{"compound": "Ga₃AlTeSe₃", "space_group": "P3m1", "method": "TASK", "calculated difference between the minimum direct gap and the fundamental gap with the TASK functional [eV]": 0.47}
{"compound": "wurtzite boron monoarsenide", "space_group": "P6₃mc", "method": "TASK", "calculated difference between the minimum direct gap and the fundamental gap with the TASK functional [eV]": 1.08}